DFT results

compound	system	theory	vertical displacement of GeH at 123.99 fs [angstrom]	vertical displacement of GeH at 164.19 fs [angstrom]
hydrogen-terminated germanium (110) surface with one H on each topmost atom	recoil ejection of GeH from the surface, 8.827 eV center-of-mass recoil of GeH along the outward normal, with its Ge atom 1.26 Å below the highest atom and 3 Ge-Ge bonds to the substrate, cell area 1.36 nm², T = 0 K, one trajectory	r²SCAN molecular dynamics	3.53	4.00